Computed values

When TiWO5 (I4mm) is calculated with PBE (remark: doubtful), the hole conductivity effective mass (directional harmonic mean) is 1.476 m_0.
When C$_2$HfSi (P6$_3$mc) is calculated with PBE (remark: doubtful), the hole conductivity effective mass (directional harmonic mean) is 1.139 m_0.
We ran LDA on As2O5 (Fdd2) (+2.4% biaxial strain in the (100) plane, other dimensions held) (remark: doubtful) and found that its hole conductivity effective mass (directional harmonic mean) is 2.770 m_0.
We ran PBE on brookite (O$_2$Ti) (ε_[010] = -1.5%, uniaxial) and found that its hole conductivity effective mass (directional harmonic mean) is 1.575 m_0, its E(ε) − E(0) is 1.452 meV per atom and its tension-positive uniaxial stress is -2.608 GPa. When unstrained O2Ti (anatase, I41/amd) is measured, the hole mass is 0.8 m_e.
We ran r²SCAN on Al2BN3 (P3m1) (at 2 GPa) and found that its hole conductivity effective mass (directional harmonic mean) is 0.802 m_0.
When rutile SnO2 (P42/mnm) (+1.5% biaxial strain in the (001) plane) is calculated with PBEsol, the hole conductivity effective mass (directional harmonic mean) is 1.428 m_0.
We ran PBE on Ba2NF (P-3m1) and found that its hole conductivity effective mass (directional harmonic mean) is 2.342 m_0.
When Mg$_2$O$_6$TiZr (Fm$\bar{3}$m) is calculated with r²SCAN (remark: doubtful), the hole conductivity effective mass (directional harmonic mean) is 1.503 m_0.
We ran mBJ on Ba$_3$Sn$_2$ (P4$_3$2$_1$2) (ε_[001] = -0.5%, uniaxial) and found that its hole conductivity effective mass (directional harmonic mean) is 0.875 m_0.
When HfSe$_4$Zr (P2$_1$/m) is calculated with r²SCAN (remark: doubtful), the hole conductivity effective mass (directional harmonic mean) is 0.538 m_0.
When Al$_2$B$_2$GaN$_5$ (R3m) (cell parameters taken from InAl$_2$B$_2$N$_5$) is calculated with PBEsol, the hole conductivity effective mass (directional harmonic mean) is 0.637 m_0.
We ran PBE+D3(BJ) on GeO$_6$Si$_2$ (C2) (remark: doubtful) and found that its hole conductivity effective mass (directional harmonic mean) is 3.330 m_0.
We ran r2SCAN+D3(BJ) on O$_4$Ru (C2/c) (+1.5% biaxial (100) strain at constant perpendicular cell length) (remark: doubtful) and found that its hole conductivity effective mass (directional harmonic mean) is 4.335 m_0.
When BaCd$_2$P$_2$ (P$\bar{3}$m1) (6 GPa) is calculated with r²SCAN, the hole conductivity effective mass (directional harmonic mean) is 0.212 m_0.
We ran PBEsol on AlO$_3$Sc (I4/mcm) (remark: doubtful) and found that its hole conductivity effective mass (directional harmonic mean) is 1.105 m_0.
We ran PBE on Cu$_2$GaInS$_4$ (I$\bar{4}$) (-1.5% (001) biaxial strain) and found that its hole conductivity effective mass (directional harmonic mean) is 0.219 m_0, its E(ε) − E(0) is 2.454 meV per atom and its average in-plane stress (tensile positive) is -1.229 GPa.